AgHgSeCl [Pbam]; r2SCAN+rVV10; silver 4d occupation number per atom 9.9; centre of gravity of the occupied Ag 4d states with respect to the top of the valence band -2.97 eV; mercury 5d occupation number per atom 9.9; centre of gravity of the occupied Hg 5d states with respect to the top of the valence band -6.61 eV; selenium 4p occupation number per atom 4.8; centre of gravity of the occupied Se 4p states with respect to the top of the valence band -3.00 eV
rubidium magnesium plutonium telluride (RbMgPuTe₃) [P2₁/m]; r2SCAN+rVV10; rubidium 4p occupation number per atom 6.0; centre of gravity of the occupied Rb 4p states with respect to the top of the valence band -11.56 eV; plutonium 6d occupation number per atom 2.1; plutonium 5f occupation number per atom 5.3; centre of gravity of the occupied Pu 5f states with respect to the top of the valence band -0.94 eV; tellurium 5s occupation number per atom 1.7
Ti₂NiPdAu₂Al₂ [P4̄m2]; DFT-r2SCAN; titanium 3d occupation number per atom 2.9; centre of gravity of the occupied Ti 3d states with respect to the Fermi energy -2.26 eV; nickel 3d occupation number per atom 8.9; centre of gravity of the occupied Ni 3d states with respect to the Fermi energy -1.86 eV; palladium 4d occupation number per atom 9.3; centre of gravity of the occupied Pd 4d states with respect to the Fermi energy -3.62 eV
Ti₆Sb₂S [P6̄2m]; DFT-r2SCAN; sulfur 3p occupation number per atom 4.4; centre of gravity of the occupied S 3p states with respect to the Fermi energy -6.57 eV
strontium titanate [P6₃/mmc]; DFT-r2SCAN; titanium 3d occupation number per atom 2.0; centre of gravity of the occupied Ti 3d states with respect to the top of the valence band -3.51 eV; oxygen 2p occupation number per atom 5.1; centre of gravity of the occupied O 2p states with respect to the top of the valence band -2.39 eV
intermetallic CaThRh₄ [F4̄3m]; DFT-r2SCAN; thorium 6d occupation number per atom 3.0; centre of gravity of the occupied Th 6d states with respect to the Fermi energy -2.62 eV; thorium 5f occupation number per atom 0.6; centre of gravity of the occupied Th 5f states with respect to the Fermi energy -1.84 eV; rhodium 4d occupation number per atom 8.3; centre of gravity of the occupied Rh 4d states with respect to the Fermi energy -2.43 eV
KCrCl₂F [P4/mmm]; r2SCAN+U; fluorine 2p occupation number per atom 5.7; centre of gravity of the occupied F 2p states with respect to the Fermi energy -6.96 eV
titanium ruthenium arsenide (Ti₆RuAs₂) [P6̄2m]; DFT-r2SCAN; arsenic 4p occupation number per atom 3.9; centre of gravity of the occupied As 4p states with respect to the Fermi energy -4.15 eV
platinum gold boride (Pt₂AuB) [R3̄m]; DFT-r2SCAN; platinum 5d occupation number per atom 8.9; centre of gravity of the occupied Pt 5d states with respect to the Fermi energy -3.60 eV; gold 5d occupation number per atom 9.7; centre of gravity of the occupied Au 5d states with respect to the Fermi energy -3.73 eV; boron 2p occupation number per atom 2.5; centre of gravity of the occupied B 2p states with respect to the Fermi energy -5.39 eV
Ba4Rh2In3 [C2/m]; DFT-r2SCAN; barium 5p occupation number per atom 5.9; centre of gravity of the occupied Ba 5p states with respect to the Fermi energy -14.15 eV; rhodium 4d occupation number per atom 8.7; centre of gravity of the occupied Rh 4d states with respect to the Fermi energy -1.95 eV; indium 5s occupation number per atom 1.5; centre of gravity of the occupied In 5s states with respect to the Fermi energy -5.40 eV
Am₃O₃S [R3̄]; DFT-r2SCAN; americium 6d occupation number per atom 1.2; centre of gravity of the occupied Am 6d states with respect to the Fermi energy -4.20 eV; americium 5f occupation number per atom 6.4; centre of gravity of the occupied Am 5f states with respect to the Fermi energy -0.78 eV; oxygen 2p occupation number per atom 4.7; centre of gravity of the occupied O 2p states with respect to the Fermi energy -4.46 eV
Hf3AuGa3 [C2/m]; DFT-r2SCAN; hafnium 5d occupation number per atom 3.0; centre of gravity of the occupied Hf 5d states with respect to the Fermi energy -2.06 eV; gold 5d occupation number per atom 9.4; centre of gravity of the occupied Au 5d states with respect to the Fermi energy -5.74 eV; gallium 4s occupation number per atom 1.1; centre of gravity of the occupied Ga 4s states with respect to the Fermi energy -7.14 eV
intermetallic PrPdGa [Pnma]; DFT-r2SCAN; gallium 4p occupation number per atom 2.1; centre of gravity of the occupied Ga 4p states with respect to the Fermi energy -2.28 eV
intermetallic CaCuAg₂Al₂ [Cmmm]; DFT-r2SCAN; copper 3d occupation number per atom 9.8; centre of gravity of the occupied Cu 3d states with respect to the Fermi energy -3.35 eV; silver 4d occupation number per atom 9.8; centre of gravity of the occupied Ag 4d states with respect to the Fermi energy -5.50 eV; aluminum 3p occupation number per atom 2.8; centre of gravity of the occupied Al 3p states with respect to the Fermi energy -3.10 eV
Ag5AuTe6 [C2/m]; r2SCAN+rVV10; tellurium 5p occupation number per atom 4.5; centre of gravity of the occupied Te 5p states with respect to the Fermi energy -3.01 eV
intermetallic Sc₅Co₂Bi [I4/mcm]; DFT-r2SCAN; bismuth 6p occupation number per atom 4.1; centre of gravity of the occupied Bi 6p states with respect to the Fermi energy -3.14 eV
rubidium bismuth plutonium selenide (Rb₃BiPu₂Se₆) [C2/m]; r2SCAN+rVV10; plutonium 5f occupation number per atom 5.3; centre of gravity of the occupied Pu 5f states with respect to the top of the valence band -0.59 eV; selenium 4p occupation number per atom 4.7; centre of gravity of the occupied Se 4p states with respect to the top of the valence band -2.31 eV
intermetallic Ca₂Au₃Sn₂ [R3̄m]; DFT-r2SCAN; gold 5d occupation number per atom 9.7; centre of gravity of the occupied Au 5d states with respect to the Fermi energy -4.75 eV; tin 5s occupation number per atom 1.7; centre of gravity of the occupied Sn 5s states with respect to the Fermi energy -7.49 eV; tin 5p occupation number per atom 3.4; centre of gravity of the occupied Sn 5p states with respect to the Fermi energy -2.81 eV
Nb₃Mn₃Ge₂Si [P6̄2m]; DFT-r2SCAN; germanium 4p occupation number per atom 3.1; centre of gravity of the occupied Ge 4p states with respect to the Fermi energy -3.70 eV; silicon 3p occupation number per atom 3.2; centre of gravity of the occupied Si 3p states with respect to the Fermi energy -3.87 eV
intermetallic La₈RhAg₂ [C2/m]; DFT-r2SCAN; lanthanum 5d occupation number per atom 2.3; centre of gravity of the occupied La 5d states with respect to the Fermi energy -1.22 eV; lanthanum 4f occupation number per atom 0.1; centre of gravity of the occupied La 4f states with respect to the Fermi energy -1.18 eV; rhodium 4d occupation number per atom 8.3; centre of gravity of the occupied Rh 4d states with respect to the Fermi energy -2.75 eV
potassium zinc fluoride (K₃Zn₄F₁₂) [Im3̄m]; DFT-r2SCAN; potassium 3p occupation number per atom 6.0; centre of gravity of the occupied K 3p states with respect to the Fermi energy -10.09 eV; zinc 3d occupation number per atom 9.9; centre of gravity of the occupied Zn 3d states with respect to the Fermi energy -3.70 eV; fluorine 2p occupation number per atom 5.8; centre of gravity of the occupied F 2p states with respect to the Fermi energy -2.37 eV
lanthanum silver nitride (La₄AgN₂) [Cmcm]; DFT-r2SCAN; lanthanum 5d occupation number per atom 1.9; centre of gravity of the occupied La 5d states with respect to the Fermi energy -1.81 eV; lanthanum 4f occupation number per atom 0.2; centre of gravity of the occupied La 4f states with respect to the Fermi energy -1.95 eV; silver 4d occupation number per atom 9.7; centre of gravity of the occupied Ag 4d states with respect to the Fermi energy -5.21 eV
Hf₂Fe₂Ge₂C [C2/m]; DFT-r2SCAN; hafnium 5d occupation number per atom 3.1; centre of gravity of the occupied Hf 5d states with respect to the Fermi energy -3.38 eV; iron 3d occupation number per atom 6.7; centre of gravity of the occupied Fe 3d states with respect to the Fermi energy -3.28 eV; germanium 4s occupation number per atom 1.3; centre of gravity of the occupied Ge 4s states with respect to the Fermi energy -10.05 eV
Y2NiIn3 [Pmm2]; DFT-r2SCAN; indium 5p occupation number per atom 2.3; centre of gravity of the occupied In 5p states with respect to the Fermi energy -2.65 eV